DFT results

| Formula | Space group | System | Functional | Remark | Result |
|---|---|---|---|---|---|
| amorphous oxide of In and Ga in the atomic ratio 2:1 | - | O atom (neighbours Ga at 1.91 Å (which has 4 O), Ga at 1.97 Å (5 O), In at 2.23 Å (5 O), In at 2.26 Å (5 O); 2.9 Å from the defect) at an O vacancy (charge +2; the missing O was bonded to 2 In and 1 Ga; nearest metals Ga at 1.8 Å, In at 2.5 Å, In at 2.6 Å, In at 2.9 Å and In at 3.4 Å) | HSE06 ΔSCF on r²SCAN geometries | not checked against measurements; a learned potential made the glass; includes a lasting rearrangement of the glass; without the cell's charged background, about 0.2 eV higher per unit of positive charge | core-level O 1s binding-energy shift (relative to its element's mean in the defect-free film) 0.42 eV |
| amorphous oxide of Ga and Zn in the atomic ratio 1:1 | - | O atom (neighbours Ga at 1.82 Å (which has 4 O), Zn at 1.97 Å (3 O), Zn at 1.98 Å (4 O); 2.76 Å from the defect) at interstitial H (charge -1; as H on metal; nearest metals Zn at 1.7 Å, Zn at 1.9 Å, Ga at 2.4 Å, Ga at 3.2 Å and Zn at 3.3 Å) | HSE06 ΔSCF on r²SCAN geometries | not checked against measurements; a learned potential made the glass; usually not the lowest form at this charge; without the cell's charged background, about 0.2 eV higher per unit of positive charge | core-level O 1s binding-energy shift (relative to its element's mean in the defect-free film) -0.60 eV |
| ordered Hf0.5Zr0.5O2 | Pc, no. 7 | O-Si pair (O_i–Si_Hf), polar orthorhombic phase, Hf and Zr in alternate (001) planes, charge +2, on the O site with 2 Hf at 2.13 to 2.25 Å and 2 Zr at 2.13 to 2.26 Å, atom: O with 1 O at 1.47 Å, 1 Si at 1.74 Å, 1 Zr at 2.44 Å and 1 Hf at 2.89 Å, part of the defect | r²SCAN ΔSCF | such values missed their lab check | core-level O 1s binding-energy shift (relative to the mean over O's sites in the perfect crystal) 3.49 eV; initial-state part of the O 1s shift (relative to the mean over O's sites in the perfect crystal) 3.29 eV; final-state (screening) part of the O 1s shift (relative to the mean over O's sites in the perfect crystal) 0.20 eV |
| SiO2 on Si(001) | - | O atom (bonded to 2 Si at 1.62 to 1.65 Å with an angle of 137°; 2.0 Å from the defect's centre; 1.9 Å into the amorphous SiO2 from the interface) at a Si dangling bond (backed by three O) with added F (charge 0; 2.9 Å into the amorphous SiO2 from the interface) in a stack | HSE06 ΔSCF | atoms' shifts narrowly missed their lab check; one small model of the interface | core-level O 1s binding-energy shift (relative to the mean line inside the amorphous SiO2 without the defect) -0.25 eV |